Within PBE0-D3(BJ)/SMD//B3LYP-D4, the reaction of Si(SiH₃)F₂-SiH₃ (a silicon cluster model) with H₃O⁺ in water that hydrolyzes the Si–Si bond (3 extra explicit H2O, [etchant] = 1 M, direct route, no adduct) (remark: this method missed its lab check; probably too high, as the hydronium must stay beside the bond) is found to have an overall free-energy barrier ΔG‡ (25 °C, largest climb from the reactants or any earlier minimum) of 152.2 kJ mol⁻¹ and a base-10 logarithm of the per-bond Eyring rate in s⁻¹ at 25 °C and an etchant concentration of 1 mol L⁻¹ of -13.9.
[Pb(C₂H₃O₂)(H₂O)₃]⁺(aq) (roughly square pyramidal, singlet, ligand bound by 2 carboxyl O; ligand, in any protonation state: acetate) was studied in ωB97M-V/SMD//B3LYP-D4 with 12 explicit outer waters, where its combined IAO charge of all outer-sphere H2O molecules equals 0.24 e.
Within PBEsol on HSE06 geometries, Fe in an interstitial position (Feᵢ) in 4H-SiC [#186] (4H polytype, charge -1, spin 1/2, about C1 symmetry, nucleus: Si with 4 C at 1.88 to 2.03 Å and 1 Fe at 2.19 Å, 2.19 Å from the atom with the most spin) (remark: the isotropic part lacks core polarization) is found to have a Si-29 contact hyperfine constant of 7.14 MHz and an axial spin-dipolar term b of the ²⁹Si A-tensor (A∥ = a_iso + 2b) of -3.80 MHz.
A Ga atom (bonded to 4 O; 2.67 Å from the defect) at interstitial H (charge +1; as a hydroxyl; nearest metals Ga at 2.3 Å, In at 2.5 Å, Ga at 2.5 Å, Zn at 2.6 Å and Ga at 2.7 Å) in InGaZnO₄ (amorphous, quench rate = 270 K/ps) was studied in DFT (r2SCAN) (remark: not checked against measurements; a learned potential made the glass; without the cell's charged background, about 0.2 eV higher per unit of positive charge; with the core hole its sign may differ), where its initial-state Ga 1s binding energy relative to the average for gallium in the defect-free film equals 0.65 eV and its initial-state gallium 1s core-electron binding energy minus that of the same atom without the defect equals 0.16 eV.
Al-site Mg (Mg_{Al}) in rhombohedral LaAlO₃ (energetically preferred configuration in each charge state) was studied in hybrid DFT (HSE06) (remark: rough, as the host's stress is far from linear; not checked against measurements), where its relaxation volume of the defect with charge 0 equals 7.8 Å3.
Within DFT (PBEsol), an isolated Cu adatom on 2 ML of pseudomorphic Rh on Ru(0001) (remark: the added element's arrangement is assumed) is found to have a d_min(adatom–Rh) at the lowest-energy adsorption site of 2.46 Å, a z_ad − z_top(clean) at the lowest-energy site of 1.87 Å, a net atomic charge from Bader analysis at the most stable site of 0.19 e, an absolute Hirshfeld spin moment of the adatom at its most stable site of 0.00 μB and a ΔE(hcp − fcc) of 0.006 eV.
Within rev-vdW-DF2, the tetragonal MoSi₂(110) surface (Mo/Si-terminated) containing one I-on-Mo point defect 4.6 Å deep (remark: this method missed its lab check on pure metals) is found to have a substitution energy of I for Mo (I referenced to gas-phase HI minus ½ H₂, Mo to solid Mo) of 7.58 eV.
Within optB88-vdW//rev-vdW-DF2, AlH₃ [#167] (remark: not checked against measurements) is found to have an enthalpy of formation at 298 K from solid Al and H₂ gas at 1 bar (harmonic approximation) of -0.092 eV per atom.
a neutral Li atom interacting with a neutral Mg atom in vacuum (lowest of the calculated electronic states) was studied in scalar-relativistic r2SCAN, where its energy spacing of the two most stable electronic configurations identified at an interatomic distance of 0.7 Å equals 0.82 eV, its energy spacing of the two most stable electronic configurations identified at an interatomic distance of 0.8 Å equals 0.98 eV, its energy spacing of the two most stable electronic configurations identified at an interatomic distance of 0.9 Å equals 0.82 eV, its energy spacing of the two most stable electronic configurations identified at an interatomic distance of 1 Å equals 0.74 eV, its energy spacing of the two most stable electronic configurations identified at an interatomic distance of 1.1 Å equals 0.73 eV and its energy spacing of the two most stable electronic configurations identified at an interatomic distance of 1.2 Å equals 0.78 eV.
Within BEEF-vdW on rescaled rev-vdW-DF2 geometries, Sb-substituted Ti(0001) (one host atom replaced in the top layer) (remark: the same calculation in rev-vdW-DF2 missed its lab check on pure metals; magnetic, but relaxed without spin) is found to have a ΔE_sub (Sb from SbH₃(g) − 3/2 H₂(g), Ti to Ti(s)) of -4.15 eV.
Within r2SCAN + Boltzmann transport, Si-terminated C54 TiSi2(010) with one adsorbed Cl atom per cell (cut with its top layer 0.72 Å above the next (Ti) layer, 163 Å² surface cell, with a the shortest axis and c the longest) (remark: this method missed its lab check on pure metals; the bare face reconstructs in this cell) is found to have a diffuse scattering fraction 1 - p (0 for specular scattering) of 0.511, a resistivity increase due to surface scattering times film thickness, per surface, for thick films, averaged over the direction of current flow of 9.89 μΩ cm nm, a thickness-normalised excess resistivity Δρ·d for one surface of a thick film, current in the [100] direction of 6.84 μΩ cm nm, a thickness-normalised excess resistivity Δρ·d for one surface of a thick film, current in the [001] direction of 13.03 μΩ cm nm, a diffuse scattering cross section per defect of 12.9 Å² and a rise in ρd above the clean-surface value, normalised to one defect per nm² of 2.50 μΩ cm nm.
the Ni + Br⁺ dissociation channel of gas-phase NiBr⁺ was studied in ωB97M-V//ωB97X-D3(BJ) (remark: not checked against measurements; includes a large, rough spin-orbit shift; a ground state's spin is unsure), where its fragmentation energy at 0 K equals 6.15 eV.